Simulation summary

Cu$_{2}$MnZrS$_{4}$ (Fmm2) by SevenNet-0+D3(BJ) (machine-learned potential) -> mean atomic volume 19.4 Å^3/atom